First-principles data

Compound  Space group  System  Theory  Remark  Result
PdNF  P-1  O substituting for F, 1 in 12  optPBE-vdW  -  density of electronic states g(E) within roughly 0.4 eV on either side of the Fermi level 0.312 states/eV per atom
ScInAl  P-6m2  neutral Al vacancy, 36-atom cell  hybrid DFT (HSE06)  -  density of electronic states g(E) within roughly 0.4 eV on either side of the Fermi level 0.365 states/eV per atom
YCu3P2  P-3m1  Zn(Cu) (7-fold site), 16.7% Zn doping  DFT (LDA)  -  density of electronic states g(E) within roughly 0.4 eV on either side of the Fermi level 0.231 states/eV per atom
LaPd4ZnAl2  R-3m  -  mBEEF  -  density of electronic states g(E) within roughly 0.4 eV on either side of the Fermi level 0.433 states/eV per atom
ScZrRh2  Fm-3m  -  MS-B86bl  -  density of electronic states g(E) within roughly 0.4 eV on either side of the Fermi level 0.739 states/eV per atom
Cs2KCdF6  C2/m  neutral K(Cs), supercell size: 30 atoms  DFT (r2SCAN)  -  density of electronic states g(E) within roughly 0.4 eV on either side of the Fermi level 0.558 states/eV per atom
Ni3Si4  R-3m  Al substituting for Si (6-fold site), 1 in 16  HISS  -  density of electronic states g(E) within roughly 0.4 eV on either side of the Fermi level 0.223 states/eV per atom
Fe3CoPd2Ni6  Pm  Cu(Fe) (next to 9 Ni and 3 Pd), site fraction 1/6  EV93  -  density of electronic states g(E) within roughly 0.4 eV on either side of the Fermi level 0.776 states/eV per atom; electron spin polarization in an energy window around E_F -58.25 %; net μ_spin per cell 26.53 μ_B; max. atomic spin moment m_s 2.989 μ_B
Mg3Pd4Al  I4/mmm  neutral Va(Al), supercell size: 32 atoms  BEEF-vdW  -  density of electronic states g(E) within roughly 0.4 eV on either side of the Fermi level 0.365 states/eV per atom
TiPd4Au3  I4/mmm  neutral H interstitial, 32-atom cell  optPBE-vdW  -  density of electronic states g(E) within roughly 0.4 eV on either side of the Fermi level 0.513 states/eV per atom
W5Mo7  P2/m  neutral Va(Mo) (site 2 of 4), supercell size: 24 atoms  DFT (r2SCAN)  -  density of electronic states g(E) within roughly 0.4 eV on either side of the Fermi level 0.535 states/eV per atom
FeIr3  Pm-3m  Ru(Fe), site fraction 1/8  r²SCAN+rVV10  -  density of electronic states g(E) within roughly 0.4 eV on either side of the Fermi level 0.861 states/eV per atom; electron spin polarization in an energy window around E_F 15.84 %; net μ_spin per cell 26.83 μ_B; max. atomic spin moment m_s 3.395 μ_B
NbW3S6Se2  Imm2  V substituting for W (next to 6 S), 1 in 6  DFT (LDA)  -  density of electronic states g(E) within roughly 0.4 eV on either side of the Fermi level 0.366 states/eV per atom
V6RuCo  Pm-3  Cu substituting for Co, 1 in 4  DFT (LDA)  -  density of electronic states g(E) within roughly 0.4 eV on either side of the Fermi level 0.960 states/eV per atom
niggliite (PtSn)  -  Hf(Sn), site fraction 1/16  r²SCAN+D3(BJ)-ATM  -  density of electronic states g(E) within roughly 0.4 eV on either side of the Fermi level 0.329 states/eV per atom
TaZnAl2  P4/mmm  -  r²SCAN+SOC  -  density of electronic states g(E) within roughly 0.4 eV on either side of the Fermi level 0.376 states/eV per atom
Ca2Cu3Ga2  C2/m  Li(Ga), site fraction 1/8  DFT-PBEsol  -  density of electronic states g(E) within roughly 0.4 eV on either side of the Fermi level 0.484 states/eV per atom
Co2Si  Pnma  -  DFT (r2SCAN)  -  density of electronic states g(E) within roughly 0.4 eV on either side of the Fermi level 0.662 states/eV per atom; electron spin polarization in an energy window around E_F -31.44 %; max. atomic spin moment m_s 1.075 μ_B
TiGaAl  I4_1/amd  neutral Ti(Ga), supercell size: 24 atoms  r²SCAN+D3(BJ)  -  density of electronic states g(E) within roughly 0.4 eV on either side of the Fermi level 0.476 states/eV per atom
Zr2InN  P6_3/mmc  Cd(In), site fraction 1/8  hybrid DFT (HSE06)  -  density of electronic states g(E) within roughly 0.4 eV on either side of the Fermi level 0.328 states/eV per atom
MgLa2Pt3Zn4  P-4m2  -  hybrid DFT (HSE06)  -  density of electronic states g(E) within roughly 0.4 eV on either side of the Fermi level 0.434 states/eV per atom
Sc2MnRh5B2  P4/mbm  Co(Mn), site fraction 1/4  r²SCAN+rVV10  not the ground state  density of electronic states g(E) within roughly 0.4 eV on either side of the Fermi level 0.351 states/eV per atom; electron spin polarization in an energy window around E_F 18.80 %; net μ_spin per cell 16.31 μ_B; max. atomic spin moment m_s 4.063 μ_B
Ta2Nb10Sn3As  Pmmm  Sb(Sn) (next to 12 Nb), site fraction 1/6  DFT-PBEsol  -  density of electronic states g(E) within roughly 0.4 eV on either side of the Fermi level 0.948 states/eV per atom
YAuGe  Cmcm  -  DFT-PBEsol  -  density of electronic states g(E) within roughly 0.4 eV on either side of the Fermi level 0.443 states/eV per atom